HSE06 gives a Pt_Si-As_Si pair in Si (charge -1, spin 1, about C3v symmetry, nucleus: Pt with 3 Si at 2.31 Å and 1 As at 2.42 Å, part of the defect and with the most spin) (remark: the ground state is unsure; sensitive to the k-mesh) a N↑ − N↓ in the atom's Voronoi cell of 0.492 electrons, a local s-channel spin population (PAW-sphere projection) of -0.003 electrons, a p-projected spin magnetization within the atom's PAW sphere of 0.053 electrons and an integrated d spin density inside the atomic PAW sphere of 0.155 electrons.